{"compound": "Ru", "space_group": "P63/mmc, no. 194", "system": "Mn_Ru-N_i pair, 4.26 Å pair in a 96-site cell, 1 host atom common to both first shells, N–Ru coordination number 6", "method": "RPBE on rescaled r2SCAN geometries", "remark": "not checked against measurements; the functionals find different magnetic states", "binding energy of the complex (positive if association is favoured) [eV]": 0.015}